DFT results

| compound | case | theory | remark | position of the +1/0 charge transition level relative to the valence-band maximum of 4H-SiC [eV] |
|---|---|---|---|---|
| carbon interstitial near the interface of nitrided SiO2 on polar 4H-SiC surfaces | 0.6 Å into the amorphous SiO2 from interface 2, the C face, (000-1), of 4H-SiC against nitrided SiO2, bonded to 1 C + 3 Si at charge +2, bonded to 1 C + 2 Si at charge -4 | HISS | one site in one model; a metastable level in HSE06; includes a wider rearrangement of the stack; its depth differs with its charge; the same calculation in HSE06 missed its lab check | 0.48 |